DFT results

NbWS3Te (space group P3m1), neutral vacant W site (VW), 24-atom cell, from the pure elements by DFT (LDA) (remark: doubtful: it includes the strain energy of another functional's geometry) -> energy of formation 6.20 eV
K3TaSb2O9 (space group P-3m1), neutral vacant O site (VO) (next to 1 Sb and 1 Ta), 30-atom cell, from the pure elements by MACE-MPA-0 (machine-learned potential) -> energy of formation 3.03 eV
GaAl3N4 (space group P-43m), neutral N vacancy, 32-atom cell, from the pure elements by DFT-PBEsol -> energy of formation 5.34 eV
ordered Ga0.2Al0.8Sb (space group Cm), neutral interstitial Sb (Sb_i), 30-atom cell, from the pure elements by DFT-r2SCAN (remark: doubtful: it includes the strain energy of another functional's geometry) -> energy of formation 3.33 eV
Bi2Te2Se (space group R-3m), neutral Se antisite on the Bi site (SeBi), 35-atom cell, from the pure elements by PBE+D3(BJ) -> energy of formation 1.59 eV
AlGa3B2P6 (space group Pm), neutral P-on-Ga antisite (site 2 of 3), 24-atom cell, from the pure elements by PBEsol+D3(BJ) (remark: doubtful: it includes the strain energy of another functional's geometry) -> energy of formation 1.88 eV
low cristobalite (SiO2), neutral vacant Si site (VSi), 24-atom cell, Si-rich by DFT-r2SCAN (remark: doubtful: it includes the strain energy of another functional's geometry) -> energy of formation 16.91 eV
wurtzite MgTe (space group P63mc), neutral Mg vacancy, under -0.75% of biaxial strain in the (0001) plane, 36-atom cell, Mg-rich by PBEsol+D3 (remark: doubtful: it includes the strain energy of another functional's geometry) -> energy of formation 4.20 eV
HgP4 (space group P21/c), neutral vacant Hg site (VHg), 40-atom cell, P-rich by r²SCAN+D3(BJ)-ATM (remark: doubtful: it includes the strain energy of another functional's geometry) -> energy of formation 1.76 eV
InAlN2 (space group I-42d), neutral N vacancy, 32-atom cell, from the pure elements by DFT-r2SCAN -> energy of formation 3.59 eV
W3MoGeSi7 (space group Cm), neutral Mo-on-W antisite (site 1 of 3), 36-atom cell, from the pure elements by rev-vdW-DF2 (remark: doubtful: it includes the strain energy of another functional's geometry) -> energy of formation -0.54 eV
ZrSnS3Se (space group P3m1), neutral S vacancy (site 2 of 3), 24-atom cell, from the pure elements by DFT (LDA) (remark: doubtful: it includes the strain energy of another functional's geometry) -> energy of formation 1.81 eV